Relaxed structures from a DFT study of the aqueous cleavage of the Si-O bond of Si(OSiH3)(CH3)2-OSiH3 (a cluster model of a low-k organosilicate) by F⁻; 3 further explicit waters

They can include metastable forms and fragments. Learned potentials proposed many of the starting structures.

An intermediate (2 C, 1 F, 18 H, 5 O and 3 Si atoms, charge -1, singlet), relaxed in B3LYP-D4 in a continuum of water:
29
pbc="F F F"
C -1.989 0.301 2.134
Si -0.873 0.476 0.635
C -0.124 2.125 0.143
O -0.317 -0.965 -0.1
Si 0.566 -2.218 0.496
O -2.201 0.571 -0.537
Si -3.015 -0.601 -1.316
F 0.655 0.23 1.786
O 3.038 0.928 0.971
O 0.712 -0.367 -2.675
O 3.086 0.783 -1.761
H -2.548 -0.648 2.063
H -1.458 0.316 3.095
H -2.74 1.108 2.13
H 0.346 2.637 0.996
H -0.876 2.793 -0.304
H 0.662 1.96 -0.613
H 2.024 -1.951 0.506
H 0.329 -3.364 -0.421
H 0.124 -2.62 1.854
H -4.303 -0.039 -1.809
H -2.287 -1.13 -2.502
H -3.343 -1.762 -0.441
H 2.139 0.647 1.291
H 3.653 0.285 1.353
H 1.557 0.037 -2.369
H 0.243 -0.581 -1.843
H 3.085 0.811 -0.77
H 3.853 0.239 -1.994
